First-principles data

compound; space group; functional; result
PtGd2; Pnma; DFT (r2SCAN); "ρλ along the worst axis 29.3 ×10⁻¹⁶ Ω m²; charge-current spin polarization Pj 15 %"
AlGaTa; Cmcm; DFT (r2SCAN); ρλ along the worst axis 25.4 ×10⁻¹⁶ Ω m²
La6PSe2S3; C2/m; r2SCAN+rVV10; ρλ along the worst axis 21.7 ×10⁻¹⁶ Ω m²
NiMgSi2; Cmcm; DFT (r2SCAN); ρλ along the worst axis 20.4 ×10⁻¹⁶ Ω m²